Computed values

| Formula | Space group | Method | Computed E_g^dir [eV] | Bandgap calculated with spin–orbit coupling (SOC) [eV] |
|---|---|---|---|---|
| monoclinic HgIn₂PaBr₆ | C2 | r2SCAN+rVV10 | 0.40 | 0.27 |